Calculated properties

Hf2ZnIn, (110) film, about 8 Å thick, with aluminum in place of the outermost indium / PBEsol / density of states within about 0.2 eV of the Fermi energy: 0.905 states/eV per atom
Ag5In4 (P-1, no. 2), (010) face, 9.1 Å thick / LDA / density of states within about 0.2 eV of the Fermi energy: 0.379 states/eV per atom
Cu2Si (P-62m, no. 189), (10-10) face, 4.0 Å thick / LDA (remark: doubtful) / density of states within about 0.2 eV of the Fermi energy: 0.482 states/eV per atom
VGeSb (P4/nmm), (100) surface, 9.0 Å film / PBEsol / density of states within about 0.2 eV of the Fermi energy: 0.645 states/eV per atom / spin polarization near the Fermi level: -8.43 % / maximum atom-resolved spin moment: 1.270 μB